First-principles data

We ran DFT-r2SCAN on one impact of a neutral 25 eV Ar atom on uncovered (-111) face of HfO2 in the monoclinic phase (incident at 30° from the normal, on a line that passes 0.55 Å from Hf 1.2 Å below the top and 1.68 Å from O 0.6 Å below the top, slab at 0 K, at the moment of the greatest force on the projectile) (remark: not checked against measurements; one trajectory, not a mean) and found that its potential energy referenced to the undisturbed surface and a distant projectile is 19.02 eV.

We ran DFT-r2SCAN on one impact of a neutral 35 eV Ar atom on Cl-covered Cu(111) (9.1 Cl nm⁻², added to the bare surface) (incident along the normal, aimed at a point 0.1 Å from the middle of the widest gap between the top atoms, on a line that passes 0.09 Å from Cu 0.5 Å below the top and 1.39 Å from Cu 2.5 Å below the top, slab at 0 K, at the moment of the greatest force on the projectile) (remark: not checked against measurements; one trajectory, not a mean) and found that its potential energy referenced to the undisturbed surface and a distant projectile is 22.89 eV.

We ran PBEsol on r2SCAN geometries on one impact of a neutral 25 eV He atom on Si(100)-(2×1):H with one H per dimer Si atom (incident along the normal, aimed at a point 0.1 Å from the highest Si atom, on a line that passes 0.58 Å from H 1.4 Å above the top and 0.10 Å from Si at the top, slab at 0 K, at the moment of the greatest force on the projectile) (remark: not checked against measurements; one trajectory, not a mean) and found that its potential energy referenced to the undisturbed surface and a distant projectile is 12.29 eV.

When one impact of a neutral 25 eV O atom on amorphous SiO2 with 1.4 free OH per nm² (incident along the normal, on a line that passes 0.34 Å from O 0.6 Å below the top and 1.46 Å from Si 1.2 Å below the top, slab at 0 K, at the moment of the greatest force on the projectile) is calculated with PBEsol on r2SCAN geometries (remark: not checked against measurements; one trajectory, not a mean; a learned potential made the glass), the potential energy referenced to the undisturbed surface and a distant projectile is 9.70 eV.

When one impact of a neutral 25 eV Ar atom on Si0.5Ge0.5(100)-(2×1):H surface with one H bonded to each dimer atom (incident along the normal, aimed at a point 0.1 Å from the highest Si atom, on a line that passes 0.50 Å from H 1.4 Å above the top and 0.10 Å from Si at the top, slab at 0 K, at the moment of the greatest force on the projectile) is calculated with PBEsol on r2SCAN geometries (remark: not checked against measurements; one trajectory, not a mean), the potential energy referenced to the undisturbed surface and a distant projectile is 10.74 eV.

When one impact of a neutral 50 eV Ar atom on Mo(110) surface with θ_O = 0.5 ML in threefold hollow sites and (2×1) order (incident along the normal, on a line that passes 0.97 Å from Mo 0.1 Å below the top and 1.70 Å from Mo at the top, slab at 0 K, at the moment of the greatest force on the projectile) is calculated with RPBE on r2SCAN geometries (remark: not checked against measurements; one trajectory, not a mean), the potential energy referenced to the undisturbed surface and a distant projectile is 25.04 eV.

When one impact of a neutral 25 eV Ar atom on β-Si3N4(0001) with 6.0 nm⁻² surface Si–H species and 6.0 nm⁻² NH (incident along the normal, on a line that passes 0.10 Å from H 0.6 Å above the top and 0.53 Å from N 0.2 Å below the top, slab at 0 K, at the moment of the greatest force on the projectile) is calculated with RPBE on r2SCAN geometries (remark: not checked against measurements; one trajectory, not a mean), the potential energy referenced to the undisturbed surface and a distant projectile is 10.87 eV.

We ran RPBE on r2SCAN geometries on one impact of a neutral 25 eV H atom on F-bearing amorphous Al2O3, rearranged (incident along the normal, on a line that passes 1.32 Å from F 0.7 Å above the top and 1.45 Å from Al 0.5 Å below the top, slab at 0 K, at the moment of the greatest force on the projectile) (remark: not checked against measurements; one trajectory, not a mean; a learned potential made the glass) and found that its potential energy referenced to the undisturbed surface and a distant projectile is 12.76 eV.